First-principles data

r²SCAN predicts that Li3Ca4Y2Al9 (R-3m) has a magnetic moment per atom of 0.00 μB/atom. As measured, MnF2 (rutile, P42/mnm) has a band gap of 9.0 eV. r2SCAN+U predicts that α-PbO2-type manganese(II) fluoride has a theoretical minimum vertical gap between the valence and conduction bands of 3.88 eV. r2SCAN+D4 gives 3R-molybdenum ditelluride (No. 160) a magnetic moment per atom of 0.00 μB/atom. r²SCAN gives Ta₃Ni₃BP₂ (No. 189) an E_f of -0.72 eV per atom. r2SCAN+U gives Ca₂CoAlO₅ (No. 1) a spin polarisation of the current along its most favourable direction of 0.0 %, a largest altermagnetic splitting between spin-up and spin-down bands of 0.00 eV and an avg. altermagnetic splitting ΔE_avg of 0.000 eV. r2SCAN+rVV10 predicts that Tl₂HgBr₄ (No. 55) has a shear elastic modulus of 7 GPa and an E-modulus of 19 GPa. r2SCAN+U gives CuNi₄O₈ (No. 166) a maximum on-site magnetic moment of 1.54 μ_B, a μ_0M_s of 0.09 T and a magnitude of the spin polarization at the Fermi level of 100 %. r²SCAN gives beta-magnesium silver antimonide an incompressibility of 62 GPa. r2SCAN+U gives Ca2MnO3 (Immm) a volumetric mass density of 3.96 g/cm3 and an energy above the lowest-energy combination of other phases of 21 meV per atom. r²SCAN predicts that HfCo (No. 62) has a magnetic moment per atom of 0.00 μB/atom. HSE predicts that BeSiN₂ (beryllium silicon nitride) (No. 6) has a theoretical electronic band gap of 5.84 eV. HSE predicts that Na2SnSeS2 (Cc) has a theoretical minimum vertical gap between the valence and conduction bands of 2.51 eV. r²SCAN predicts that Na₂ZnWO₅ (No. 129) has a magnetic moment per atom of 0.00 μB/atom. r2SCAN+U gives Ni6MnO7 (R-3m) a maximum on-site magnetic moment of 4.18 μ_B, a μ_0M_s of 0.00 T and an energy of the lowest non-ferromagnetic order relative to the ferromagnetic state of -106 meV per magnetic atom. r²SCAN gives NiMnO(AsO4) (C2/c) a mean atomic volume of 11.4 Å^3/atom. r²SCAN gives CeFe5Rh10 (I4/mmm) a maximum on-site magnetic moment of 3.47 μ_B, a μ_0M_s of 0.00 T, a magnitude of the spin polarization at the Fermi level of 0.0 % and an energy of the lowest non-ferromagnetic order relative to the ferromagnetic state of -19.5 meV per magnetic atom. r²SCAN gives MgPd₂Zn (No. 123) an incompressibility of 127 GPa. r2SCAN+rVV10 gives KNbV₂O₈ (No. 12) a mean atomic volume of 15.9 Å^3/atom. r2SCAN+U gives Na3Fe2O5 (P-1) a magnetic moment per atom of 0.00 μB/atom. HSE gives Co₂As₃S₃ (No. 146) a theoretical electronic band gap of 1.14 eV. r2SCAN+rVV10 predicts that K₂CoAs₂ (No. 63) (remark: the magnetic order is undecided) has an energy of the lowest non-ferromagnetic order relative to the ferromagnetic state of -0.3 meV per magnetic atom. r²SCAN predicts that Fe2NiRh4Sn (I4/mmm) has a mean atomic volume of 13.9 Å^3/atom. As measured, LuCo4B (P6/mmm) has a saturation moment per atom of 0.357 μB. r²SCAN gives LuCo₄B (No. 191) a magnetic moment per atom of 0.80 μB/atom. r2SCAN0 gives SrBeF₄ (strontium fluoroberyllate) (No. 88) a theoretical electronic band gap of 11.41 eV. HSE gives Li₃AsSe₄ (No. 121) a theoretical electronic band gap of 2.45 eV. r²SCAN predicts that Zr₃Os₃BeSi₂ (No. 189) has an E_f of -0.84 eV per atom. r2SCAN+rVV10 gives Ra₂Ba₃Br₁₀ (No. 38) an E_f of -2.52 eV per atom. r²SCAN gives NiAs-type IrSn (No. 194) a shear elastic modulus of 63 GPa and an E-modulus of 168 GPa. HSE predicts that Cu₂ZnB₂S₅ (No. 4) has a theoretical electronic band gap of 1.91 eV. r²SCAN gives Mn₂Ag₁₅O₃ (No. 8) an E_f of -0.46 eV per atom. GGA-PBE gives Ir₃Sn₇ (No. 229) an E_f of -0.24 eV per atom. r²SCAN predicts that Heusler ScCu₂Ga has a magnetic moment per atom of 0.00 μB/atom.